Formula, Case, Theory, Remark, Result
amorphous SiO2 between TiN(001) electrodes with 1.7 more O per nm², model's 2 Si atoms bonded to three O and one N in the amorphous SiO2 in a stack, PBEsol on r²SCAN geometries, atoms' shifts narrowly missed their lab check; one small model of the interface; the shift's zero is unsure by a few tenths of an eV; the frozen core made Si's shifts 12% too large in test molecules, mean initial-state Si 2p binding-energy shift (relative to the mean line 3 to 5.5 Å from the metal in the amorphous SiO2) 0.13 eV; lowest initial-state Si 2p binding-energy shift (relative to the mean line 3 to 5.5 Å from the metal in the amorphous SiO2) 0.02 eV; highest initial-state Si 2p binding-energy shift (relative to the mean line 3 to 5.5 Å from the metal in the amorphous SiO2) 0.24 eV
nitrided SiO2 on the polar faces of 4H-SiC, model's 64 Si atoms bonded to four C in the 4H-SiC in a stack, PBEsol on HSE06 geometries, atoms' shifts narrowly missed their lab check; one small model of the interface; the frozen core made Si's shifts 12% too large in test molecules, mean initial-state Si 2p binding-energy shift (relative to the mean line inside the 4H-SiC) 0.00 eV; lowest initial-state Si 2p binding-energy shift (relative to the mean line inside the 4H-SiC) -0.86 eV; highest initial-state Si 2p binding-energy shift (relative to the mean line inside the 4H-SiC) 0.22 eV